Q: What does GGA-PBE give for Y₂CaSe₄ in I4₁/amd, tetragonal?
A: The lattice constant a is 8.505 angstrom and the lattice parameter c is 12.02 angstrom.

Q: What does GGA-PBEsol give for the In_W defect in WMoS₄ in P6̄m2, hexagonal (substituted fraction x = 1/4) (remark: doubtful: it includes the strain energy of another functional's geometry)?
A: The substitution energy is 5.60 eV.

Q: What does MACE-MPA-0 (machine-learned potential) give for mixed-valence perovskite CsAuI₃?
A: The ΔHf is -0.88 eV per atom.

Q: What does GFN1-xTB (tight binding) give for NbTiS4 in P-6m2 (remark: doubtful: it relaxed to a cell whose proportions differ from the given one's by over 8%)?
A: The density of electronic states g(E) within roughly 0.4 eV on either side of the Fermi level is 0.886 states/eV per atom.